First-principles data

(111)-oriented TiN terminated by a full monolayer of NH instead of the next plane of nitrogen, reaction MoF6 → MoF5* + F*, 0.93 nm² cell / RPBE//r2SCAN+rVV10 (remark: not checked against measurements) / energy change from isolated reactants to adsorbed products, surface annealed: -0.75 eV
HfO2 (amorphous, bare surface), reaction [C4H9S]* + Hf(NMe2)4 → NMe2* + [C4H9S]Hf(NMe2)3 (Hf(NMe2)4 = tetrakis(dimethylamido)hafnium) at a full inhibitor layer of butanethiol (bound by BuSH → C4H9S* + H*; 0.8 per nm²), 1.19 nm² cell / ωB97M-V//r2SCAN+rVV10 (remark: not checked against measurements; in the adsorbed product the ligand only bridges to the surface; one patch of a glass that a learned potential made) / reaction energy before product desorption, relative to the separated reactants: -1.53 eV
NH2-terminated α-cristobalite SiO2(101) (4.9 NH2/nm²), reaction Mo(CO)6 → Mo(CO)5* + CO, 1.63 nm² cell / r2SCAN+rVV10 (remark: not checked against measurements; the slab has a lower form; the surface is metastable, as it has a lower form) / reaction energy before product desorption, relative to the separated reactants: -0.08 eV / ΔE_rxn (separated reactants → separated products): 0.04 eV / ΔE_des (gaseous product): 0.12 eV
bare W(110) surface, reaction WCl5 → WCl4* + Cl* at a full inhibitor layer of aniline (bound by aniline → C6H6N* + ½ H2; 2.7 per nm²), less one molecule per cell,, 1.48 nm² cell / rev-vdW-DF2//r2SCAN+rVV10 (remark: not checked against measurements) / reaction energy before product desorption, relative to the separated reactants: -4.59 eV
Ru(0001), with a full layer of H in fcc hollows, reaction Ru(tmm)(CO)3 → Ru(CO)3* + tmm* (Ru(tmm)(CO)3 = tricarbonyl(trimethylenemethane)ruthenium), 1.01 nm² cell / r2SCAN+rVV10 (remark: not checked against measurements) / reaction energy before product desorption, relative to the separated reactants: 0.41 eV
bare Cu(111) surface, reaction [C5H7O2]* + Ru(PhEt)(Et-chd) → [C5H7O2]Ru(PhEt)* + Et-chd (Ru(PhEt)(Et-chd) = (1-ethyl-1,4-cyclohexadiene)(ethylbenzene)ruthenium) at a full inhibitor layer of acetylacetone (enol) (bound by Hacac → C5H7O2* + ½ H2; 2.7 per nm²), 1.48 nm² cell / optB88-vdW//r2SCAN+rVV10 (remark: not checked against measurements) / ΔE_rxn (separated reactants → separated products): -0.31 eV